First-principles data

We ran DFT-LDA on scheelite-type BaWO₄ [I4₁/a] (remark: doubtful: it includes the strain energy of another functional's geometry) and found that its energy of formation is -2.95 eV/atom. When BaWO4 (I41/a) is measured, the formation enthalpy is -402 kcal/mol (298 K).

When a neutral platinum antisite on the zinc site (12-fold site) in orthorhombic Pt₅Zn₆ [Immm] (33 atoms/cell) is calculated with HSE06 hybrid DFT, the density of states within about 0.4 eV of the Fermi level is 0.222 states/eV per atom.

We ran r2SCAN+SOC on an aluminum dopant on a titanium site in orthorhombic CaTi₂O₄ [Cmcm] (on 1 of 12 sublattice sites) and found that its density of states within about 0.4 eV of the Fermi level is 0.384 states/eV per atom.

We ran GGA-PBEsol on δ-Al₃Ni₂ [P3̄m1] and found that its volume is 13.5 Å³/atom.

When monoclinic AuPS₂ [Pm] is calculated with rev-vdW-DF2, the bulk modulus is 29 GPa.

When monoclinic Ca₃RhCu [P2₁/m] is calculated with r2SCAN meta-GGA, the density of states within about 0.4 eV of the Fermi level is 0.418 states/eV per atom.

We ran HISS on the (11-20) surface of KLiRhF6 [P312] (10.5 Å film) and found that its calculated band gap is 1.85 eV.

When a calcium dopant on a strontium site (12-fold site) in monoclinic Ba₁₁Sr₃ [C2/m] (on 1 of 6 sublattice sites) is calculated with PET-OMat-S (machine-learned potential), the substitution energy is 0.10 eV.

We ran GGA-PBEsol on a neutral Cu-on-Ni antisite (next to 4 Co and 8 Ni) in CoNi6Cu [P4/mmm] (32-atom cell, from the pure elements) and found that its defect formation energy is 0.28 eV.

When hexagonal Ga₂AlN₂P [P6₃mc] is calculated with optB88-vdW, the density of states within about 0.4 eV of the Fermi level is 0.052 states/eV per atom.

We ran MACE-MPA-0 (machine-learned potential) on triclinic Cr₃W₃B₈ [P1̄] and found that its bulk modulus is 289 GPa.

We ran HSE06 hybrid DFT on the (112̄0) facet of trigonal InAl₂PSb₂ [P3m1] (6.4 Å slab) and found that its surface energy is 0.52 J/m2.